Computed values

monoclinic AuInSe2 (space group No. 12) by r²SCAN+rVV10 -> net moment 0.00 μB/atom
Ti2Co3Pt3 (space group Pmmm) by r2SCAN meta-GGA -> net moment 0.34 μB/atom
orthorhombic TiMoGe (space group No. 62) by r2SCAN meta-GGA -> net moment 0.00 μB/atom
triclinic BaSrLaBiO6 (space group No. 2) by r²SCAN+rVV10 -> net moment 0.00 μB/atom
monoclinic TlBrF (space group No. 6) by HSE06+D3 -> net moment 0.00 μB/atom
orthorhombic Ba2Rh5Sn4 (space group No. 69) by r2SCAN meta-GGA -> net moment 0.00 μB/atom
tetragonal YRh4Ga3 (space group No. 123) by r2SCAN meta-GGA -> net moment 0.00 μB/atom
alpha-PbO2-type GeO2 (space group Pbcn) by GGA-PBEsol -> net moment 0.00 μB/atom
rhombohedral Ca2IrB (space group No. 160) by r²SCAN+rVV10 -> net moment 0.00 μB/atom
tetragonal Pd5SnSi (space group No. 123) by r2SCAN meta-GGA -> net moment 0.00 μB/atom
orthorhombic lead titanate (space group No. 55) by HSE06 hybrid DFT -> net moment 0.00 μB/atom
Zr3Te2S4 (space group P3m1) by HSE06+D3 -> net moment 0.00 μB/atom